With revTPSS, we obtain for HfTaIr6 in Fm-3m (remark: doubtful: it includes the strain energy of another functional's geometry) an alloy formation enthalpy from the Pm3̄m parent compounds TaIr₃ and HfIr₃ of -12.06 meV/atom.